Computed values

Q: What does DFT-HSE06 give for In replacing Zn adjacent to N replacing O in wurtzite zinc oxide in P63mc (charge +1, spin 1/2, about C1 symmetry, nucleus: Zn with 3 O at 1.93 to 1.96 Å and 1 N at 2.12 Å, 2.12 Å from the atom with the most spin) (remark: the isotropic part lacks core polarization)?
A: The ⁶⁷Zn A-tensor principal value closest to zero is -7.32 MHz, the ⁶⁷Zn HFC tensor eigenvalue of intermediate magnitude is -37.8 MHz and the ⁶⁷Zn HFC tensor eigenvalue of greatest magnitude is -38.2 MHz.